{"compound": "Zn at the Σ11 (113)[1-10] symmetric tilt grain boundary in fcc Ir", "system": "1.17 solute atoms per nm²", "method": "RPBE", "remark": "the same calculation in r2SCAN missed its lab check", "segregation energy at the most stable site, relative to the most stable site in bulk Ir (negative = bound) [eV]": -0.23}